{"formula": "(111) slab in vacuum with 2 cation layers cleaved from bulk cubic ZrO2 (space group P-43m)", "case": "clean slab", "xc": "r2SCAN on r2SCAN+rVV10 geometries", "remark": "not checked against measurements; the film left that phase as it relaxed, and what it became depends on the search", "slab energy in excess of the bulk crystal divided by the total area of both surfaces [J m-2]": 1.113, "energy with respect to the bulk monoclinic (P21/c) phase [meV per cation]": 895.6, "absolute vacuum-level difference between the two surfaces [eV]": 0.00}